Calculated properties

Compound, Space group, Theory, C44 [GPa], Isotropic Poisson ratio (VRH), Longitudinal wave velocity of the polycrystalline aggregate [km s⁻¹], Polycrystalline shear wave velocity [km s⁻¹], Elastic-constant Debye temperature TD [K]
calcium ruthenium oxide (CaRu2O6), P-31m, MACE-MPA-0 (machine-learned potential), 23.11, 0.308, 4.785, 2.521, 354.4
ordered Cs0.5K0.5CaBi, P4mm, DFT (PBEsol), 4.59, 0.299, 2.516, 1.347, 129.0
Ti-Pt compound Ti2Pt, I4/mmm, EAM (force field), 83.30, 0.408, 4.429, 1.749, 229.7
Fe-Pt-Pd-Ni compound FePtPdNi, R3m, PET-OMat-S (machine-learned potential), 65.69, 0.296, 4.563, 2.457, 341.6